With transition-state theory on rev-vdW-DF2//r²SCAN+rVV10, we obtain for bis(cyclopentadienyl)ruthenium adsorbed on a full inhibitor layer of acetylacetone (enol) (bound by Hacac → C5H7O2* + ½ H2; 2.5 per nm²), less one molecule per cell, on bare Ru(0001) (1.57 nm² cell, gas at 10 Pa) (remark: not checked against measurements; with estimated vibrations) a log₁₀ of the equilibrium fractional surface coverage of the undissociated molecule at 250 °C, reactions excluded of -6.8.
With transition-state theory on HSE06-D3(BJ)//r²SCAN+rVV10, we obtain for bis(ethylcyclopentadienyl)ruthenium adsorbed on a full inhibitor layer of (dimethylamino)trimethylsilane (bound by SiMe3(NMe2) + H* → SiC3H9* + C2H7N; 3.0 per nm²) on hydroxylated monoclinic ZrO2(-111), with 4.5 bridging OH per nm² (1.33 nm² cell, gas at 10 Pa) (remark: not checked against measurements; with estimated vibrations) a log₁₀ of the equilibrium fractional surface coverage of the undissociated molecule at 250 °C, reactions excluded of -8.9.
Calculations on acetylacetone (enol) adsorbed on amorphous SiO2 with 4.1 OH/nm² (supercell area 1.45 nm², p_gas = 10 Pa) with transition-state theory on ωB97M-V//r²SCAN+rVV10 (remark: not checked against measurements; one patch of a glass that a learned potential made; the slab has a lower form) yield a log₁₀ of the equilibrium fractional surface coverage of the undissociated molecule at 250 °C, reactions excluded of -3.6.
Calculations on pivalic acid adsorbed on amorphous Al2O3 with 7.2 OH per nm² (1.11 nm² cell, gas at 10 Pa) with transition-state theory on HSE06-D3(BJ)//r²SCAN+rVV10 (remark: not checked against measurements; includes a surface proton's move; one patch of a glass that a learned potential made; the slab has a lower form) yield a log₁₀ of the equilibrium fractional surface coverage of the undissociated molecule at 250 °C, reactions excluded of -0.2.
With transition-state theory on r²SCAN+rVV10, we obtain for (tert-butylimido)tris(dimethylamido)tantalum adsorbed on clean Mo(110) (supercell area 1.12 nm², p_gas = 10 Pa) a log₁₀ of the equilibrium fractional surface coverage of the undissociated molecule at 250 °C, reactions excluded of 0.0.
Calculations on tricarbonyl(trimethylenemethane)ruthenium adsorbed on a full inhibitor layer of aniline (bound by aniline → C6H6N* + ½ H2; 5.4 per nm²), less one molecule per cell, on bare Cu(111) (1.48 nm² cell, gas at 10 Pa) with transition-state theory on r²SCAN+rVV10 (remark: not checked against measurements; with estimated vibrations) yield a log₁₀ of the equilibrium fractional surface coverage of the undissociated molecule at 250 °C, reactions excluded of -9.9.
With transition-state theory on r²SCAN+rVV10, we obtain for tetraisopropoxohafnium adsorbed on β-Si3N4(0001) with 6.0 OH/nm² and 6.0 NH/nm² (supercell area 1.50 nm², p_gas = 10 Pa) (remark: not checked against measurements; the slab has a lower form) a log₁₀ of the equilibrium fractional surface coverage of the undissociated molecule at 250 °C, reactions excluded of -1.9.
Calculations on methoxo(methyl)bis(methylcyclopentadienyl)hafnium adsorbed on a full inhibitor layer of trimethoxy(propyl)silane (bound by Si(nPr)(OMe)3 → SiC5H13O2* + CH2O* + ½ H2; 2.0 per nm²), less one molecule per cell, on clean W(110) (supercell area 1.48 nm², p_gas = 10 Pa) with transition-state theory on rev-vdW-DF2//r²SCAN+rVV10 (remark: not checked against measurements; the reference layer relaxed to a lower form; with estimated vibrations) yield a log₁₀ of the equilibrium fractional surface coverage of the undissociated molecule at 250 °C, reactions excluded of -1.7.
With transition-state theory on r²SCAN+rVV10, we obtain for bis(ethylcyclopentadienyl)ruthenium adsorbed on a full inhibitor layer of butanethiol (bound by BuSH + OH* → C4H9S* + H2O; 3.1 per nm²), less one molecule per cell, on amorphous Ta2O5 with 4.7 OH/nm² (supercell area 1.27 nm², p_gas = 10 Pa) (remark: not checked against measurements; one patch of a glass that a learned potential made; the slab has a lower form; with estimated vibrations) a log₁₀ of the equilibrium fractional surface coverage of the undissociated molecule at 250 °C, reactions excluded of -2.0.
Calculations on MoO2Cl2 adsorbed on a full inhibitor layer of ethanethiol (bound by EtSH → C2H5S* + ½ H2; 5.0 per nm²) on clean TiN(100) surface (supercell area 1.78 nm², p_gas = 10 Pa) with transition-state theory on optB88-vdW//r²SCAN+rVV10 (remark: not checked against measurements; with estimated vibrations) yield a log₁₀ of the equilibrium fractional surface coverage of the undissociated molecule at 400 °C, reactions excluded of -10.7.
With transition-state theory on ωB97M-V//r²SCAN+rVV10, we obtain for MoOCl4 adsorbed on amorphous TiO2 with 4.1 OH/nm² (supercell area 1.46 nm², p_gas = 10 Pa) (remark: not checked against measurements; one patch of a glass that a learned potential made) a log₁₀ of the equilibrium fractional surface coverage of the undissociated molecule at 250 °C, reactions excluded of -2.5.
Calculations on trichloro(cyclopentadienyl)hafnium adsorbed on AlN(0001) with θ(NH2) = 0.75 and θ(NH3) = 0.25 per top-layer Al atom (supercell area 1.00 nm², p_gas = 10 Pa) with transition-state theory on ωB97M-V//r²SCAN+rVV10 (remark: not checked against measurements; the polar slab has an unscreened field) yield a log₁₀ of the equilibrium fractional surface coverage of the undissociated molecule at 250 °C, reactions excluded of -7.2.
With transition-state theory on rev-vdW-DF2//r²SCAN+rVV10, we obtain for tetrakis(dimethylamido)hafnium adsorbed on a full inhibitor layer of (diethylamino)trimethylsilane (bound by SiMe3(NEt2) + H* → SiC3H9* + C4H11N; 2.5 per nm²) on amorphous HfO2 with 6.7 OH/nm² (supercell area 1.19 nm², p_gas = 10 Pa) (remark: not checked against measurements; one patch of a glass that a learned potential made; with estimated vibrations) a log₁₀ of the equilibrium fractional surface coverage of the undissociated molecule at 250 °C, reactions excluded of -9.1.